Mg dissolved in titanium disilicide (TiSi2) (space group Cmcm, orthorhombic) (rich limits set by the pure elements or spontaneous vacancies, ignoring other compounds) was studied in r²SCAN (remark: this method missed its lab check), where its equilibrium Ea for Si-vacancy-assisted diffusion from the ground-state site, Ti-rich equals 0.80 eV and its activation energy for Si-vacancy-mediated diffusion at equilibrium under Si-rich conditions, referenced to the most stable site equals 1.50 eV.
Within optB86b-vdW on r2SCAN geometries, Ga dissolved in tantalum disilicide (TaSi2) (space group P6222, hexagonal) (rich limits set by the pure elements or spontaneous vacancies, ignoring other compounds) (remark: the same calculation in r2SCAN missed its lab check) is found to have an equilibrium Ea for Si-vacancy-assisted diffusion from the ground-state site, Ta-rich of 2.02 eV and an activation energy for Si-vacancy-mediated diffusion at equilibrium under Si-rich conditions, referenced to the most stable site of 2.70 eV.
Dissolved Al in TiSi (space group Pnma) (rich limits set by the pure elements or spontaneous vacancies, ignoring other compounds) was studied in PBEsol on r2SCAN geometries (remark: the same calculation in r2SCAN missed its lab check), where its equilibrium Ea for Si-vacancy-assisted diffusion from the ground-state site, Ti-rich equals 4.22 eV and its activation energy for Si-vacancy-mediated diffusion at equilibrium under Si-rich conditions, referenced to the most stable site equals 5.95 eV.
Within r²SCAN, Ir dissolved in niobium disilicide (NbSi2) (space group P6222, hexagonal) (rich limits set by the pure elements or spontaneous vacancies, ignoring other compounds) (remark: this method missed its lab check) is found to have an equilibrium Ea for Si-vacancy-assisted diffusion from the ground-state site, Nb-rich of 2.02 eV and an activation energy for Si-vacancy-mediated diffusion at equilibrium under Si-rich conditions, referenced to the most stable site of 4.49 eV.
Mn dissolved in ruthenium monosilicide (RuSi) (space group Pm-3m, cubic) (rich limits set by the pure elements or spontaneous vacancies, ignoring other compounds) was studied in RPBE on r2SCAN geometries (remark: the same calculation in r2SCAN missed its lab check; may not be converged with the cell's size; this route is in doubt), where its equilibrium Ea for Si-vacancy-assisted diffusion from the ground-state site, Ru-rich equals 3.15 eV and its activation energy for Si-vacancy-mediated diffusion at equilibrium under Si-rich conditions, referenced to the most stable site equals 4.56 eV.